Simulation summary

At the DD-PBE0 on HSE06 geometries level, Mn at a substitutional site (Mn_Ge) in germanium (Ge) (at the measured lattice, charge -1, spin 2, about Cs symmetry, nucleus: Ge with 4 Ge at 2.42 to 2.46 Å, 4.06 Å from the atom with the most spin, mean of 2 alike) (remark: the isotropic part lacks core polarization) shows an a_iso(⁷³Ge) of -3.38 MHz and a uniaxial part (A∥ − A_iso)/2 of the Ge-73 hyperfine tensor of -0.25 MHz.